Calculated properties

HSE06 run on Zr2KRb2I7 (C2/c, no. 15) finished: calculated band gap = 1.01 eV
r2SCAN run on dipotassium disilicate (K2Si2O5) (P21/c, no. 14) finished: equilibrium crystal shape (ECS) elongation = 1.15, flatness of the equilibrium crystal habit = 3.08, proportion of the equilibrium particle surface occupied by the dominant facet type = 60 %, surface energy weighted by Wulff facet area fractions = 0.55 J/m², energy of formation of a 5 nm nanocrystal = -2.628 eV atom⁻¹, Wulff crystal sphericity = 0.72
r2SCAN run on Os4Ta3Li (R-3m, no. 166), (0001) surface finished: specific surface energy = 3.02 J/m²
r2SCAN run on Y5Ge3C (P63/mcm, no. 193), (0001) surface finished: vacuum work function = 2.48 eV
r2SCAN run on Ta2TiCO2 (Amm2, no. 38) finished: net magnetization = 0.00 μB per atom
r2SCAN run on RuNi2Ta (Cmcm, no. 63), (010) surface finished: vacuum work function = 5.02 eV
r2SCAN run on Cu12K3RbSe8 (P-3m1, no. 164) finished: modulus of rigidity = 11 GPa, Young's modulus = 29 GPa
r2SCAN run on HfTl2O3 (Pnma, no. 62), (101) surface finished: ionization potential (IP) = 4.74 eV
r2SCAN run on B20 iron monogermanide (P213, no. 198), (210) surface finished: vacuum work function = 4.53 eV
r2SCAN run on ThCuKS3 (Cmcm, no. 63) finished: mass density = 4.75 g/cm^3, decomposition energy ΔE_d (compound minus competing phases) = -28 meV per atom, cohesive energy per atom = 4.95 eV atom⁻¹
r2SCAN run on CsBeScSe3 (Cmcm) finished: heat of formation = -1.58 eV atom⁻¹
r2SCAN+rVV10 run on Y2RbAsTe2 (P63/mmc, no. 194) finished: heat of formation = -1.68 eV atom⁻¹